Within PBEsol ΔSCF on r2SCAN geometries, a Zr-on-La substitution paired with a Si-on-La substitution in hexagonal La₂O₃ (charge +2, atom: Zr with 6 O at 2.10 to 2.20 Å, part of the defect) (remark: such values missed their lab check, which had only other elements) is found to have a core-level Zr 3d binding-energy shift (relative to Zr on La's site at charge +1) of 0.10 eV.

A Zr atom (bonded to 1 H at 1.90 Å and 6 O at 2.16 to 2.30 Å; bonded to the added H; 1.3 Å into the orthorhombic Hf0.5Zr0.5O2 from the interface) at an O vacancy with added 2 H (charge -2; 0.1 Å into the amorphous SiO2 from the interface) in a stack of (100)-oriented orthorhombic Hf₀.₅Zr₀.₅O₂ on amorphous SiO₂ was studied in HSE06 ΔSCF (remark: atoms' shifts narrowly missed their lab check; one small model of the interface; the alloy is an ordered stand-in), where its core-level Zr 3d binding-energy shift (relative to the mean line inside the orthorhombic Hf0.5Zr0.5O2 without the defect) equals -2.09 eV.

A Zr-on-In substitution paired with a Zn-on-In substitution in bixbyite In₂O₃ (space group Ia-3) (charge 0, on the In site with 6 O at 2.18 Å and the In site with 6 O at 2.13 to 2.23 Å, atom: Zr with 6 O at 2.04 to 2.21 Å, part of the defect) was studied in PBEsol ΔSCF on r2SCAN geometries (remark: such values missed their lab check, which had only other elements), where its core-level Zr 3d binding-energy shift (relative to Zr on In's site at charge +1) equals -0.45 eV.

A Zr atom (bonded to 6 O at 2.05 to 2.60 Å; 2.1 Å from the defect's centre; 1.6 Å into the amorphous ZrO2 from the interface) at an O vacancy (charge 0; 1.8 Å into the amorphous ZrO2 from the interface) in a stack of bilayer of a-ZrO₂ on top of a-Al₂O₃ was studied in r2SCAN ΔSCF on HSE06 geometries (remark: atoms' shifts narrowly missed their lab check; one small model of the interface), where its core-level Zr 3d binding-energy shift (relative to the mean line inside the amorphous ZrO2 without the defect) equals -1.19 eV.